## K₂TaNbO₆ (Imm2, orthorhombic)
GLLB-SC results
remark: doubtful
directional harmonic mean hole mass ⟨1/mh*⟩⁻¹: 1.829 m₀

## Cs2GeBrCl4I (I4mm)
PBEsol results
directional harmonic mean hole mass ⟨1/mh*⟩⁻¹: 0.996 m₀
VRH shear modulus G: 6.33 GPa
VRH-averaged elastic modulus E: 16.06 GPa
elastic stiffness coefficient c11: 23.20 GPa
elastic stiffness coefficient c12: 6.81 GPa
elastic stiffness coefficient c13: 8.86 GPa

## BaSrAg₂Sb₂Se₆ (Pm, monoclinic)
LDA results
directional harmonic mean hole mass ⟨1/mh*⟩⁻¹: 0.810 m₀

## Cs₂CaCl₂I₂ (I4/mmm, tetragonal)
r2SCAN results
directional harmonic mean hole mass ⟨1/mh*⟩⁻¹: 1.301 m₀

## Sr4TeSeH4 (P2/m)
BEEF-vdW results
remark: doubtful
directional harmonic mean hole mass ⟨1/mh*⟩⁻¹: 0.818 m₀

## Mg6Zn2SeS5Te2 (Fmm2)
r2SCAN results
directional harmonic mean hole mass ⟨1/mh*⟩⁻¹: 0.628 m₀
formation energy referenced to the Pmm2 phases of Mg₃ZnSe₃Te and Mg₃ZnS₃Te: 5.093 meV per atom

## Ga₅As₃Se₃ (Pmm2, orthorhombic)
PBEsol results
directional harmonic mean hole mass ⟨1/mh*⟩⁻¹: 0.407 m₀
VRH shear modulus G: 27.16 GPa
VRH-averaged elastic modulus E: 68.40 GPa
Poisson's ratio (Hill): 0.259
longitudinal sound velocity vl (polycrystalline): 4.025 km/s
transverse sound velocity vt of the polycrystalline aggregate: 2.295 km/s

## Cu₂HfSe₃ (P2₁/m, monoclinic), two-dimensional (2D) nanosheet, layer number N = 1
r²SCAN+D3(BJ) results
directional harmonic mean hole mass ⟨1/mh*⟩⁻¹: 0.554 m₀

## CaMg₂Hg₃O₆ (C2/m, monoclinic)
PBEsol results
directional harmonic mean hole mass ⟨1/mh*⟩⁻¹: 1.244 m₀
VRH shear modulus G: 25.81 GPa
VRH-averaged elastic modulus E: 70.77 GPa
highest Γ-point phonon frequency of the simulation cell: 662.5 cm-1
formation energy referenced to the R3̄m phases of MgHgO₂ and CaHgO₂: 13.59 meV per atom
Poisson's ratio (Hill): 0.371

## GaAl₄P₂As₃ (R3m, rhombohedral)
LDA results
directional harmonic mean hole mass ⟨1/mh*⟩⁻¹: 0.216 m₀

## ordered PbS₀.₈Te₀.₂ (Immm, orthorhombic)
r2SCAN results
directional harmonic mean hole mass ⟨1/mh*⟩⁻¹: 0.128 m₀

## Ga4Se3S (C2/m)
r²SCAN+D3(BJ) results
directional harmonic mean hole mass ⟨1/mh*⟩⁻¹: 0.365 m₀

## CdCl2-type NiO₂, two-dimensional (2D) nanosheet, thickness of 3 layers
rVV10 results
remark: doubtful: two programs disagree under rVV10
directional harmonic mean hole mass ⟨1/mh*⟩⁻¹: 2.982 m₀

## SrNiTeO₆ (P312, trigonal)
LDA+U+SOC results
remark: doubtful
directional harmonic mean hole mass ⟨1/mh*⟩⁻¹: 3.167 m₀

## InGaSe₂Te₂ (P1, triclinic)
PBEsol results
directional harmonic mean hole mass ⟨1/mh*⟩⁻¹: 0.261 m₀

## CsLuTe₂ (P6₃/mmc, hexagonal)
MS1 results
directional harmonic mean hole mass ⟨1/mh*⟩⁻¹: 0.413 m₀

## CdBr₂ (R3̄m, rhombohedral), two-dimensional (2D) nanosheet, layer number N = 1
HSE12s results
remark: doubtful
directional harmonic mean hole mass ⟨1/mh*⟩⁻¹: 1.006 m₀

## CsRb3Au4 (R-3m)
optPBE-vdW results
directional harmonic mean hole mass ⟨1/mh*⟩⁻¹: 0.229 m₀

## PtS₂ (R3̄m, rhombohedral), two-dimensional (2D) nanosheet, layer number N = 1
r²SCAN+D3(BJ) results
remark: doubtful
directional harmonic mean hole mass ⟨1/mh*⟩⁻¹: 1.541 m₀

## LaSiO₃F (P6̄2m, hexagonal)
PBEsol results
directional harmonic mean hole mass ⟨1/mh*⟩⁻¹: 2.490 m₀

## HfTeSe₄ (P2/m, monoclinic), two-dimensional (2D) nanosheet, layer number N = 1
rVV10 results
directional harmonic mean hole mass ⟨1/mh*⟩⁻¹: 0.272 m₀

## LiAuBr₂ (R3̄m, rhombohedral)
vdW-DF2 results
directional harmonic mean hole mass ⟨1/mh*⟩⁻¹: 1.241 m₀

## MgCdZnS3 (Imm2)
LDA results
directional harmonic mean hole mass ⟨1/mh*⟩⁻¹: 0.431 m₀

## ordered InTe₀.₅Se₀.₅ (Cm, monoclinic), two-dimensional (2D) nanosheet, layer number N = 1
rVV10 results
directional harmonic mean hole mass ⟨1/mh*⟩⁻¹: 0.829 m₀